Computed values

Q: What does DD-PBE0 on HSE06 geometries give for a complex of a Ca atom occupying a Zr lattice site and a Cl atom occupying an O lattice site (Ca_Zr–Cl_O) in monoclinic ZrO2 (space group P21/c) (charge 0, spin 1/2, on the O site with 3 Zr at a mean 2.09 Å, about C1 symmetry, nucleus: Zr with 7 O at 2.07 to 2.29 Å and 1 Cl at 2.87 Å, 2.13 Å from the atom with the most spin) (remark: this charge is never the stable one; the isotropic part is numerically unsure by about 3 MHz; the isotropic part lacks core polarization)?
A: The isotropic ⁹¹Zr hyperfine coupling a is 7.03 MHz.